| Compound | Symmetry | Theory | Remark | Result |
|---|---|---|---|---|
| AgZnVS4 | I-4 | PBEsol | - | volume 21.8 Å³/atom |
| Pb6SSe3Te2 | C2/m | HSE06 | doubtful: it includes the strain energy of another functional's geometry | formation energy -0.53 eV/atom |